Computed values

Q: What does rev-vdW-DF2 give for decomposition of surface-bound Rh(CF3C(O)CC(CF3)O) to adsorbed Rh and adsorbed CF3C(O)CC(CF3)O on rhodium (211) (remark: an earlier saddle may be higher)?
A: The Rh-C bond length in the transition state (breaking bond) is 2.47 Å, the transition-state imaginary-mode wavenumber with immobile slab atoms, sign dropped is 91 cm-1, the net QTAIM charge on the adsorbate in the transition state is -0.91 e and the zero-point energy correction to the forward activation energy is -0.03 eV.